Simulation summary

Compound  System  Method  Remark  Result
amorphous In-Ga-Zn-O (In:Ga:Zn = 5:1:3)  O atom (bonded to 3 In; to 3 In and 1 Zn without the defect; 1.67 Å from the defect) at interstitial H (charge +1; as a hydroxyl; nearest metals Zn at 2.2 Å, Ga at 2.4 Å, In at 2.5 Å, In at 2.8 Å and In at 2.9 Å)  HSE06 on r2SCAN geometries  such values missed their lab check; a learned potential made the glass  ¹⁷O quadrupolar coupling constant C_Q 4.00 MHz
amorphous InGaZnO4 (cooled at 270 K/ps)  O atom (bonded to 2 Ga and 1 Zn; 3.15 Å from the defect) at an O vacancy holding one H (charge -1; as H on metal; the missing O was bonded to 1 In and 3 Zn; nearest metals In at 1.6 Å, In at 1.8 Å, Zn at 2.0 Å, Zn at 3.6 Å and In at 3.9 Å)  LAK on r2SCAN geometries  such values missed their lab check; a learned potential made the glass; metals trap two of the electrons, and in HSE06 such forms are almost never as stable as charge +1; includes a lasting rearrangement of the glass  ¹⁷O quadrupolar coupling constant C_Q 5.20 MHz
amorphous In-Ga-Zn oxide (In:Ga:Zn = 3:1:2)  O atom (bonded to 1 In, 1 Ga and 2 Zn; 2.89 Å from the defect) at an O vacancy holding one H (charge +1; as H on metal; the missing O was bonded to 2 In, 1 Ga and 1 Zn; nearest metals Zn at 2.0 Å, In at 2.1 Å, Ga at 2.3 Å, In at 2.5 Å and Zn at 3.2 Å)  HSE06 on r2SCAN geometries  such values missed their lab check; a learned potential made the glass  ¹⁷O quadrupolar coupling constant C_Q -2.17 MHz
amorphous In-Ga-Zn-O (In:Ga:Zn = 1:3:2)  O atom (bonded to 1 In, 1 Ga and 2 Zn at 1.95 to 2.20 Å), undefected host, quenched structure no. 3  r2SCAN with semicore states  such values missed their lab check; a learned potential made the glass  ¹⁷O quadrupolar coupling constant C_Q -2.05 MHz
amorphous In-Ga-Zn-O (In:Ga:Zn = 1:1:2)  O atom (bonded to 1 In and 2 Zn; 3.55 Å from the defect) at interstitial H (charge -1; as a hydroxyl; nearest metals In at 2.5 Å, In at 2.6 Å, Zn at 2.6 Å, Zn at 2.8 Å and In at 2.9 Å)  HSE06 on r2SCAN geometries  such values missed their lab check; a learned potential made the glass; metals trap two of the electrons, and in HSE06 such forms are almost never as stable as charge +1  ¹⁷O quadrupolar coupling constant C_Q -2.18 MHz
Ga2O3 in the amorphous state  O atom (bonded to 3 Ga at 1.90 to 2.00 Å), undefected host, quenched structure no. 1  r²SCAN  such values missed their lab check; a learned potential made the glass  ¹⁷O quadrupolar coupling constant C_Q 5.54 MHz; EFG asymmetry parameter η 0.75
amorphous In-Ga-Zn-O (In:Ga:Zn = 3:2:1)  O atom (bonded to 1 In and 2 Ga; 3.72 Å from the defect) at interstitial H (charge +1; as a hydroxyl; nearest metals Ga at 2.4 Å, Ga at 2.7 Å, In at 2.8 Å, Ga at 3.1 Å and Ga at 3.4 Å)  LAK on r2SCAN geometries  such values missed their lab check; a learned potential made the glass  ¹⁷O quadrupolar coupling constant C_Q 4.98 MHz
amorphous In-Ga-Zn-O (In:Ga:Zn = 1:2:1)  O atom (bonded to 2 In and 1 Ga; 3.70 Å from the defect) at an O vacancy (charge +2; the missing O was bonded to 2 In and 1 Ga; nearest metals In at 2.4 Å, Ga at 2.6 Å, Ga at 2.8 Å, In at 3.0 Å and Ga at 3.2 Å)  HSE06 on r2SCAN geometries  such values missed their lab check; a learned potential made the glass  ¹⁷O quadrupolar coupling constant C_Q 4.43 MHz
amorphous In-Ga-Zn oxide (In:Ga:Zn = 2:1:1)  O atom (bonded to 3 In and 1 Ga; 3.78 Å from the defect) at an O vacancy (charge 0; the missing O was bonded to 3 In and 1 Zn; nearest metals Zn at 1.8 Å, In at 1.9 Å, In at 2.1 Å, In at 2.2 Å and In at 3.6 Å)  LAK on r2SCAN geometries  such values missed their lab check; a learned potential made the glass; includes a lasting rearrangement of the glass; the sign means little, as η is near 1  ¹⁷O quadrupolar coupling constant C_Q 1.91 MHz
amorphous In-Ga oxide (In:Ga = 1:5)  O atom (bonded to 3 Ga; 3.47 Å from the defect) at an O vacancy (charge +2; the missing O was bonded to 3 Ga; nearest metals Ga at 1.7 Å, Ga at 2.1 Å, Ga at 2.2 Å, Ga at 2.4 Å and Ga at 3.2 Å)  HSE06 on r2SCAN geometries  such values missed their lab check; a learned potential made the glass  ¹⁷O quadrupolar coupling constant C_Q 5.00 MHz
amorphous In-Ga-Zn-O (In:Ga:Zn = 2:1:2)  O atom (bonded to 2 In and 1 Zn; 2.92 Å from the defect) at interstitial H (charge -1; as H on metal; nearest metals In at 1.9 Å, In at 2.0 Å, Zn at 3.1 Å, Zn at 3.3 Å and Zn at 3.5 Å)  r²SCAN  such values missed their lab check; a learned potential made the glass; usually not the lowest form at this charge; includes a lasting rearrangement of the glass  ¹⁷O quadrupolar coupling constant C_Q 3.80 MHz; EFG asymmetry parameter η 0.76
amorphous In-Ga-Zn oxide (In:Ga:Zn = 2:2:1)  O atom (bonded to 2 Ga and 1 Zn at 1.80 to 1.96 Å), defect-free, quenched sample 2  LAK on r2SCAN geometries  such values missed their lab check; a learned potential made the glass  ¹⁷O quadrupolar coupling constant C_Q 5.35 MHz
amorphous In-Ga-Zn-O (In:Ga:Zn = 1:3:6)  O atom (bonded to 2 In and 2 Zn; 3.18 Å from the defect) at interstitial H (charge -1; as a hydroxyl; nearest metals Zn at 2.4 Å, Zn at 2.4 Å, Zn at 2.6 Å, Zn at 2.7 Å and In at 2.7 Å)  LAK on r2SCAN geometries  such values missed their lab check; a learned potential made the glass; it may ionize in a larger cell; metals trap two of the electrons, and in HSE06 such forms are almost never as stable as charge +1  ¹⁷O quadrupolar coupling constant C_Q 1.16 MHz
amorphous In-Ga oxide (In:Ga = 3:1)  O atom (bonded to 4 In; 3.02 Å from the defect) at an O vacancy (charge 0; the missing O was bonded to 3 In; nearest metals In at 1.7 Å, In at 2.0 Å, In at 2.1 Å, In at 3.7 Å and In at 3.7 Å)  LAK on r2SCAN geometries  such values missed their lab check; a learned potential made the glass; the structure isn't a minimum in HSE06; it may ionize in a larger cell; the sign means little, as η is near 1  ¹⁷O quadrupolar coupling constant C_Q 1.98 MHz
amorphous In-Ga-Zn oxide (In:Ga:Zn = 3:1:1)  O atom (bonded to 3 In; 3.92 Å from the defect) at an O vacancy holding one H (charge +1; as H on metal; the missing O was bonded to 2 In and 1 Ga; nearest metals Ga at 1.6 Å, In at 2.2 Å, In at 2.6 Å, In at 3.2 Å and In at 3.6 Å)  r²SCAN  such values missed their lab check; a learned potential made the glass  ¹⁷O quadrupolar coupling constant C_Q -2.15 MHz; EFG asymmetry parameter η 0.55
amorphous In-Ga-Zn oxide (In:Ga:Zn = 4:2:3)  O atom (bonded to 2 In, 1 Ga and 1 Zn at 1.97 to 2.20 Å), defect-free, quenched sample 6  LAK on r2SCAN geometries  such values missed their lab check; a learned potential made the glass  ¹⁷O quadrupolar coupling constant C_Q -2.25 MHz